DFT results

[r²SCAN] orthorhombic MnRhAs2 in Pmc2_1: number of electrons in occupied 3d states per Mn atom = 5.6, centroid of the occupied Mn 3d PDOS (EF = 0) = -3.15 eV, number of electrons in occupied 4d states per Rh atom = 8.3, centroid of the occupied Rh 4d PDOS (EF = 0) = -3.12 eV, number of electrons in occupied 4s states per As atom = 1.7, centroid of the occupied As 4s PDOS (EF = 0) = -11.92 eV
[r²SCAN] cubic KAg3Mg4F12 in Im-3: number of electrons in occupied 3p states per K atom = 6.0, DOS-weighted average of E − E_VBM over occupied K 3p states = -11.32 eV, number of electrons in occupied 4d states per Ag atom = 10, DOS-weighted average of E − E_VBM over occupied Ag 4d states = -0.69 eV, number of electrons in occupied 2p states per F atom = 5.8, DOS-weighted average of E − E_VBM over occupied F 2p states = -3.64 eV
[r2SCAN+rVV10] orthorhombic Cs2BeTiTe4 in Fddd: number of electrons in occupied 5p states per Te atom = 4.6, DOS-weighted average of E − E_VBM over occupied Te 5p states = -1.79 eV
[r²SCAN] tetragonal LaScMgSn2 in I-4m2: number of electrons in occupied 5s states per Sn atom = 1.4, centroid of the occupied Sn 5s PDOS (EF = 0) = -7.73 eV, number of electrons in occupied 5p states per Sn atom = 3.4, centroid of the occupied Sn 5p PDOS (EF = 0) = -2.37 eV
[r²SCAN] D022 Pd3In: number of electrons in occupied 4d states per Pd atom = 9.4, centroid of the occupied Pd 4d PDOS (EF = 0) = -2.56 eV, number of electrons in occupied 5s states per In atom = 1.1, centroid of the occupied In 5s PDOS (EF = 0) = -6.14 eV, number of electrons in occupied 5p states per In atom = 1.9, centroid of the occupied In 5p PDOS (EF = 0) = -3.58 eV
[r2SCAN+U] Rb2CuCl2F2 in I4/mmm: number of electrons in occupied 2p states per F atom = 5.8, DOS-weighted average of E − E_VBM over occupied F 2p states = -1.91 eV
[r2SCAN+U] orthorhombic KPuIrO6 in Imma: number of electrons in occupied 3p states per K atom = 6.0, centroid of the occupied K 3p PDOS (EF = 0) = -13.40 eV, number of electrons in occupied 6d states per Pu atom = 1.5, centroid of the occupied Pu 6d PDOS (EF = 0) = -4.13 eV, number of electrons in occupied 5f states per Pu atom = 4.7, centroid of the occupied Pu 5f PDOS (EF = 0) = -2.42 eV
[r²SCAN] orthorhombic Mg3TiPt4 in Pmma: number of electrons in occupied 3d states per Ti atom = 2.8, centroid of the occupied Ti 3d PDOS (EF = 0) = -2.77 eV, number of electrons in occupied 5d states per Pt atom = 9.2, centroid of the occupied Pt 5d PDOS (EF = 0) = -3.67 eV
[r²SCAN] Ca2FeNi3Ge4 in P-4m2: number of electrons in occupied 4p states per Ge atom = 3.3, centroid of the occupied Ge 4p PDOS (EF = 0) = -3.22 eV
[r²SCAN] tetragonal LaTiAlGe2 in I-4m2: number of electrons in occupied 3p states per Al atom = 2.1, centroid of the occupied Al 3p PDOS (EF = 0) = -4.10 eV, number of electrons in occupied 4s states per Ge atom = 1.3, centroid of the occupied Ge 4s PDOS (EF = 0) = -9.09 eV, number of electrons in occupied 4p states per Ge atom = 2.9, centroid of the occupied Ge 4p PDOS (EF = 0) = -3.20 eV
[r2SCAN+U] monoclinic KFeMo2O8 in C2/c: number of electrons in occupied 3p states per K atom = 6.0, DOS-weighted average of E − E_VBM over occupied K 3p states = -10.74 eV, number of electrons in occupied 3d states per Fe atom = 5.5, DOS-weighted average of E − E_VBM over occupied Fe 3d states = -5.40 eV, number of electrons in occupied 4d states per Mo atom = 3.4, DOS-weighted average of E − E_VBM over occupied Mo 4d states = -3.46 eV
[r2SCAN+rVV10] CsCeCuI6 in C2: number of electrons in occupied 5p states per Cs atom = 6.0, DOS-weighted average of E − E_VBM over occupied Cs 5p states = -7.92 eV, number of electrons in occupied 5d states per Ce atom = 2.1, number of electrons in occupied 4f states per Ce atom = 1.1, DOS-weighted average of E − E_VBM over occupied Ce 4f states = -0.88 eV, number of electrons in occupied 3d states per Cu atom = 9.8
[r²SCAN] monoclinic Pb5Zr4TiO15 in Cm: number of electrons in occupied 3d states per Ti atom = 2.0, DOS-weighted average of E − E_VBM over occupied Ti 3d states = -3.03 eV, number of electrons in occupied 2p states per O atom = 4.9, DOS-weighted average of E − E_VBM over occupied O 2p states = -2.18 eV
[r2SCAN+rVV10] hexagonal La6FeBi2 in P-62m: number of electrons in occupied 5d states per La atom = 2.3, centroid of the occupied La 5d PDOS (EF = 0) = -1.58 eV, number of electrons in occupied 4f states per La atom = 0.1, centroid of the occupied La 4f PDOS (EF = 0) = -1.22 eV, number of electrons in occupied 3d states per Fe atom = 6.6, centroid of the occupied Fe 3d PDOS (EF = 0) = -2.75 eV
[r²SCAN] monoclinic TiNb3In in C2/m: number of electrons in occupied 3d states per Ti atom = 2.8, centroid of the occupied Ti 3d PDOS (EF = 0) = -1.31 eV, number of electrons in occupied 4d states per Nb atom = 4.3, centroid of the occupied Nb 4d PDOS (EF = 0) = -1.71 eV, number of electrons in occupied 5s states per In atom = 1.0, centroid of the occupied In 5s PDOS (EF = 0) = -6.45 eV
[r²SCAN] tetragonal LaPd2Au in P4/mmm: number of electrons in occupied 5d states per Au atom = 9.6, centroid of the occupied Au 5d PDOS (EF = 0) = -5.35 eV
[r²SCAN] monoclinic LiAgRhF5 in C2/c: number of electrons in occupied 4d states per Ag atom = 9.9, DOS-weighted average of E − E_VBM over occupied Ag 4d states = -0.96 eV, number of electrons in occupied 4d states per Rh atom = 7.1, DOS-weighted average of E − E_VBM over occupied Rh 4d states = -2.03 eV, number of electrons in occupied 2p states per F atom = 5.6, DOS-weighted average of E − E_VBM over occupied F 2p states = -4.55 eV
[r²SCAN] Cs3GaGe2O7 in C2/c: number of electrons in occupied 5p states per Cs atom = 5.9, DOS-weighted average of E − E_VBM over occupied Cs 5p states = -6.58 eV, number of electrons in occupied 4s states per Ga atom = 0.5, DOS-weighted average of E − E_VBM over occupied Ga 4s states = -5.82 eV, number of electrons in occupied 4p states per Ga atom = 0.8, DOS-weighted average of E − E_VBM over occupied Ga 4p states = -3.64 eV
[r²SCAN] BaCd2O3 in Pmmn: number of electrons in occupied 5p states per Ba atom = 5.9, DOS-weighted average of E − E_VBM over occupied Ba 5p states = -11.55 eV, number of electrons in occupied 4d states per Cd atom = 9.9, DOS-weighted average of E − E_VBM over occupied Cd 4d states = -7.09 eV, number of electrons in occupied 2p states per O atom = 5.3, DOS-weighted average of E − E_VBM over occupied O 2p states = -1.99 eV
[r2SCAN+rVV10] monoclinic CsKGeSe2S in C2/m: number of electrons in occupied 5p states per Cs atom = 6.0, DOS-weighted average of E − E_VBM over occupied Cs 5p states = -7.62 eV, number of electrons in occupied 3p states per K atom = 6.0, DOS-weighted average of E − E_VBM over occupied K 3p states = -13.08 eV, number of electrons in occupied 4s states per Ge atom = 1.2, DOS-weighted average of E − E_VBM over occupied Ge 4s states = -9.36 eV
[r²SCAN] rhombohedral LiTi3Nb(PO4)6 in R3: number of electrons in occupied 3d states per Ti atom = 1.9, DOS-weighted average of E − E_VBM over occupied Ti 3d states = -3.90 eV, number of electrons in occupied 4d states per Nb atom = 2.5, DOS-weighted average of E − E_VBM over occupied Nb 4d states = -4.78 eV, number of electrons in occupied 3p states per P atom = 1.0, DOS-weighted average of E − E_VBM over occupied P 3p states = -5.18 eV
[r²SCAN] tetragonal RhZn2In in I4/mmm: number of electrons in occupied 4d states per Rh atom = 8.7, centroid of the occupied Rh 4d PDOS (EF = 0) = -2.40 eV, number of electrons in occupied 3d states per Zn atom = 10, centroid of the occupied Zn 3d PDOS (EF = 0) = -7.69 eV, number of electrons in occupied 5s states per In atom = 1.3, centroid of the occupied In 5s PDOS (EF = 0) = -6.72 eV
[r²SCAN] Ba12SrCa6 in R-3: number of electrons in occupied 5p states per Ba atom = 6.0, centroid of the occupied Ba 5p PDOS (EF = 0) = -14.65 eV
[r²SCAN] orthorhombic Nb2N3 in Pnma: number of electrons in occupied 4d states per Nb atom = 3.0, centroid of the occupied Nb 4d PDOS (EF = 0) = -4.67 eV, number of electrons in occupied 2p states per N atom = 4.0, centroid of the occupied N 2p PDOS (EF = 0) = -4.41 eV
[r²SCAN] cubic CuMgCr4Se8 in F-43m: number of electrons in occupied 3d states per Cu atom = 9.7, centroid of the occupied Cu 3d PDOS (EF = 0) = -1.91 eV, number of electrons in occupied 3d states per Cr atom = 4.7, centroid of the occupied Cr 3d PDOS (EF = 0) = -2.07 eV, number of electrons in occupied 4p states per Se atom = 4.7, centroid of the occupied Se 4p PDOS (EF = 0) = -2.84 eV
[r²SCAN] cubic CaYRu4 in F-43m: number of electrons in occupied 4d states per Y atom = 2.1, centroid of the occupied Y 4d PDOS (EF = 0) = -2.08 eV, number of electrons in occupied 4d states per Ru atom = 7.3, centroid of the occupied Ru 4d PDOS (EF = 0) = -2.40 eV
[r²SCAN] tetragonal CaNiGeSi2 in I4mm: number of electrons in occupied 3d states per Ni atom = 8.9, centroid of the occupied Ni 3d PDOS (EF = 0) = -2.83 eV, number of electrons in occupied 4s states per Ge atom = 1.5, centroid of the occupied Ge 4s PDOS (EF = 0) = -8.90 eV, number of electrons in occupied 4p states per Ge atom = 3.2, centroid of the occupied Ge 4p PDOS (EF = 0) = -3.70 eV
[r2SCAN+rVV10] rhombohedral RaThSb2 in R-3m: number of electrons in occupied 6d states per Th atom = 2.5, number of electrons in occupied 5f states per Th atom = 0.5, DOS-weighted average of E − E_VBM over occupied Th 5f states = -0.85 eV, number of electrons in occupied 5s states per Sb atom = 1.6, DOS-weighted average of E − E_VBM over occupied Sb 5s states = -8.20 eV, number of electrons in occupied 5p states per Sb atom = 4.2
[r²SCAN] Ca5Ag in C2/m: number of electrons in occupied 4d states per Ag atom = 9.9, centroid of the occupied Ag 4d PDOS (EF = 0) = -4.94 eV
[r²SCAN] rhombohedral PbNb2O6 in R3: number of electrons in occupied 6s states per Pb atom = 1.8, DOS-weighted average of E − E_VBM over occupied Pb 6s states = -5.30 eV, number of electrons in occupied 6p states per Pb atom = 0.8, DOS-weighted average of E − E_VBM over occupied Pb 6p states = -2.58 eV, number of electrons in occupied 4d states per Nb atom = 2.5, DOS-weighted average of E − E_VBM over occupied Nb 4d states = -3.59 eV
[r2SCAN+rVV10] triclinic C20H13N3OS in P-1: number of electrons in occupied 2p states per C atom = 2.7, DOS-weighted average of E − E_VBM over occupied C 2p states = -5.24 eV, number of electrons in occupied 1s states per H atom = 0.7, DOS-weighted average of E − E_VBM over occupied H 1s states = -6.13 eV, number of electrons in occupied 2p states per O atom = 4.2, DOS-weighted average of E − E_VBM over occupied O 2p states = -4.99 eV
[r2SCAN+rVV10] C14H10IN3O2 in P-1: number of electrons in occupied 2p states per N atom = 2.8, DOS-weighted average of E − E_VBM over occupied N 2p states = -4.74 eV, number of electrons in occupied 5p states per I atom = 4.9, DOS-weighted average of E − E_VBM over occupied I 5p states = -1.43 eV